a free-standing (100) film of 4 cation layers cut from polar orthorhombic (Pca21) ZrO2, polar axis c, with 2 H2O taken up on each face per 26 Å² cell
functional: r2SCAN+rVV10
remark: not checked against measurements
energy above the monoclinic bulk (space group P21/c), with H<sub>2</sub>O referenced to the free molecule at 0 K: -2.0 meV per cation
total energy of the corresponding bulk phase relative to the bulk m-phase (P21/c): 34.8 meV per cation

free-standing (111) slab of monoclinic (P21/c) Hf<sub>0.5</sub>Zr<sub>0.5</sub>O<sub>2</sub> with 2 cation layers, Hf and Zr in alternate planes, with 4 H2O taken up on each face per 49 Å² cell
functional: HSE06 on r2SCAN+rVV10 geometries
remark: not checked against measurements
energy above the monoclinic bulk (space group P21/c), with H<sub>2</sub>O referenced to the free molecule at 0 K: -59.0 meV per cation

freestanding HfO<sub>2</sub> membrane with (010) faces and 6 cation layers, derived from the polar oIII polymorph (Pca2_1), polar axis c, with 4 H2O taken up on each face per 26 Å² cell
functional: r2SCAN+rVV10
remark: not checked against measurements
energy above the monoclinic bulk (space group P21/c), with H<sub>2</sub>O referenced to the free molecule at 0 K: -242.8 meV per cation
total energy of the corresponding bulk phase relative to the bulk m-phase (P21/c): 44.8 meV per cation